At the hybrid DFT (HSE06) level, trigonal Ba<sub>2</sub>CsO<sub>9</sub>Pa<sub>2</sub>Y [P-3m1] shows a calculated direct band gap of 5.34 eV.
According to r2SCAN+U, Li2FeScO4 [Imma] has a calculated direct band gap of 2.13 eV.
According to hybrid DFT (HSE06), tetragonal As<sub>2</sub>RbSbZn<sub>4</sub> [P4/mmm] has a calculated direct band gap of 0.36 eV.
At the hybrid DFT (HSE06) level, monoclinic Br<sub>6</sub>K<sub>2</sub>Ni [P2<sub>1</sub>/c] shows a calculated direct band gap of 2.53 eV.
According to hybrid DFT (HSE06), perovskite KMgF3 [Pm-3m] has a calculated direct band gap of 9.91 eV.
According to hybrid DFT (HSE06), orthorhombic AlBaH<sub>3</sub> [Cmcm] has a calculated direct band gap of 1.32 eV.
At the DFT-PBE level, orthorhombic CsO<sub>3</sub>P [Cmc2<sub>1</sub>] shows a calculated direct band gap of 4.80 eV.
According to r2SCANh, rhombohedral CaO<sub>6</sub>Ta<sub>2</sub> [R3] has a calculated direct band gap of 4.34 eV, a crystal density of 7.04 g/cm^3 and a ΔE vs. competing phases of 81 meV/atom.
At the DFT-PBE level, NaCaAs [P4/nmm] shows a calculated direct band gap of 1.18 eV.
At the hybrid DFT (HSE06) level, cubic AgCs [Fm-3m] shows a calculated direct band gap of 1.35 eV.
According to r2SCAN0, triclinic AlKO<sub>8</sub>Si<sub>3</sub> [P-1] has a calculated direct band gap of 8.07 eV, a crystal density of 2.58 g/cm^3 and a ΔE vs. competing phases of -18 meV/atom. As measured, AlKO8Si3 (P-1) has a density of 2.6 g/cm³ (microcline, specific gravity).
At the hybrid DFT (HSE06) level, tetragonal Cs<sub>3</sub>F<sub>7</sub>Zn<sub>2</sub> [I4/mmm] shows a calculated direct band gap of 7.54 eV.
At the hybrid DFT (HSE06) level, rhombohedral Ca<sub>2</sub>O<sub>6</sub>SbY [R-3] shows a calculated direct band gap of 6.18 eV, a crystal density of 4.82 g/cm^3 and a ΔE vs. competing phases of 23 meV/atom.
At the hybrid DFT (HSE06) level, monoclinic As<sub>3</sub>Hg<sub>2</sub>I [C2/c] shows a calculated direct band gap of 1.46 eV.
According to hybrid DFT (HSE06), RaZrS3 [Pm-3m] has a calculated direct band gap of 1.64 eV.
At the hybrid DFT (HSE06) level, orthorhombic CaCl<sub>3</sub>Rb [Cmcm] shows a calculated direct band gap of 6.76 eV.
At the hybrid DFT (HSE06) level, trigonal Ba<sub>3</sub>O<sub>9</sub>Ta<sub>2</sub>Zn [P-3m1] shows a calculated direct band gap of 5.21 eV, a crystal density of 7.94 g/cm^3 and a ΔE vs. competing phases of -32 meV/atom. In experiments on it, the density is 7.92 g/cm³ (1:2 ordered hexagonal perovskite, theoretical density from lattice parameters).
At the hybrid DFT (HSE06) level, K2LaNpO6 [Fm-3m] shows a calculated direct band gap of 3.16 eV.
At the DFT (r2SCAN) level, monoclinic O<sub>4</sub>OsSr [Pc] shows a calculated direct band gap of 0.46 eV.
According to hybrid DFT (HSE06), defect pyrochlore O<sub>3</sub>TaTl has a calculated direct band gap of 1.98 eV, a crystal density of 9.50 g/cm^3 and a ΔE vs. competing phases of -49 meV/atom.
According to DFT (r2SCAN), Co2VN3 [Cmc21] has a calculated direct band gap of 0.34 eV.
At the hybrid DFT (HSE06) level, tetragonal Ba<sub>3</sub>Lu<sub>2</sub>O<sub>5</sub>Se [P4/mmm] shows a calculated direct band gap of 3.62 eV, a crystal density of 7.08 g/cm^3 and a ΔE vs. competing phases of 8 meV/atom.
At the hybrid DFT (HSE06) level, hexagonal F<sub>4</sub>La [P-6] shows a calculated direct band gap of 5.53 eV.
At the DFT-PBE level, LiCaAs [P63/mmc] shows a calculated direct band gap of 1.40 eV.